| Formula | Symmetry | System | Theory | Remark | Result |
|---|---|---|---|---|---|
| Sr2HfTiO6 | I4/m | - | GLLB-SC | doubtful | hole eff. mass (directional harmonic avg.) 2.182 m0 |
| 4H-SiC | P63mc | +1.5% biaxial strain in the (0001) plane | PBE | - | lowest Γ-point phonon frequency excluding acoustic modes (imaginary reported as negative) 190.8 1/cm |